{"compound": "HfCu₂", "space_group": "P6/mmm", "method": "r2SCAN+SOC", "DOS within ~0.4 eV of EF [states/eV per atom]": 0.512}
{"compound": "SrAu₈Ag₃", "space_group": "Cm", "method": "HISS", "DOS within ~0.4 eV of EF [states/eV per atom]": 0.196}
{"compound": "Co₇P₄", "space_group": "P6̄m2", "method": "optPBE-vdW", "DOS within ~0.4 eV of EF [states/eV per atom]": 1.028, "spin polarisation of the electronic states near the Fermi level [%]": -23.14, "largest local magnetic moment (spin contribution) [μB]": 0.704}
{"compound": "BaIr₂Sn₂", "space_group": "Cmme", "system": "Ga atom occupying a Sn lattice site (GaSn) (4-fold site), on 1 of 12 sublattice sites", "method": "r²SCAN", "DOS within ~0.4 eV of EF [states/eV per atom]": 0.536}
{"compound": "Sc₃SnO", "space_group": "Pm3̄m", "system": "C atom occupying an O lattice site (CO), on 1 of 8 sublattice sites", "method": "HSE", "DOS within ~0.4 eV of EF [states/eV per atom]": 0.731}
{"compound": "La6SnSb", "space_group": "P4/mmm", "method": "HSE", "DOS within ~0.4 eV of EF [states/eV per atom]": 1.005}
{"compound": "W2V2S5Te3", "space_group": "Pm", "system": "neutral W vacancy (4-fold site), 24-atom cell", "method": "rVV10", "DOS within ~0.4 eV of EF [states/eV per atom]": 0.600}
{"compound": "Nb₆O", "space_group": "C2/m", "system": "neutral missing O atom (VO), 28-site supercell", "method": "HSE", "DOS within ~0.4 eV of EF [states/eV per atom]": 0.697}